Simulation summary

[r²SCAN] hexagonal silver nickel oxide in P6₃/mmc, no. 194: spin-wave stiffness coefficient = 753 meV Å², A_exch = 6.6 pJ/m
[r²SCAN] VCr3Mn4 in Pmmm (remark: may be wrong, to judge by measurements): spin-wave stiffness coefficient = 6400 meV Å², A_exch = 62 pJ/m
[r²SCAN] RbReCl₆ in R3̄, no. 148: spin-wave stiffness coefficient = 403 meV Å², A_exch = 1.6 pJ/m
[r²SCAN] FrIrCl₆ in R3̄m, no. 166: spin-wave stiffness coefficient = 341 meV Å², A_exch = 1.2 pJ/m
[r²SCAN] NiRhCuZn in F4̄3m, no. 216: spin-wave stiffness coefficient = 411 meV Å², A_exch = 2.1 pJ/m
[r²SCAN] VRuGe in P3̄m1, no. 164: spin-wave stiffness coefficient = 2700 meV Å², A_exch = 14 pJ/m
[r²SCAN] K2LiZnF6 in Fm-3m: spin-wave stiffness coefficient = 482 meV Å², A_exch = 1.5 pJ/m
[r²SCAN] Sr2YIrO6 in Fm-3m: spin-wave stiffness coefficient = 270 meV Å², A_exch = 1.6 pJ/m
[r²SCAN] cubic antiperovskite Ni₃CuN: spin-wave stiffness coefficient = 889 meV Å², A_exch = 7.5 pJ/m
[r²SCAN] TiCo₆P₄ in P6̄m2, no. 187: spin-wave stiffness coefficient = 329 meV Å², A_exch = 4.4 pJ/m
[r²SCAN] ScCoP in Pnma, no. 62: spin-wave stiffness coefficient = 429 meV Å², A_exch = 3.7 pJ/m
[r²SCAN] Ba₂PdInO₆ in Fm3̄m, no. 225: spin-wave stiffness coefficient = 597 meV Å², A_exch = 1.7 pJ/m